Computed values

* trigonal In4SnTe7 in P-3m1, #164: DFT (LDA) density of electronic states g(E) within roughly 0.4 eV on either side of the Fermi level 0.393 states/eV per atom, Hill shear modulus 15.40 GPa, Hill-averaged Young's modulus 41.13 GPa, single-crystal elastic constant C11 78.14 GPa, single-crystal elastic constant C12 34.03 GPa, single-crystal elastic constant C13 30.98 GPa
* rhombohedral SnPb2Mg2S5 in R3m, #160: HISS V/N 22 Å³ per atom
* tetragonal Na2Li2SeTe in P4mm, #99: DFT-r2SCAN calculated electronic band gap 1.9 eV
* tetragonal AgOsY2C in P4/mmm, #123: DFT-PBEsol (remark: without LO-TO splitting) highest Γ-point phonon frequency 813 1/cm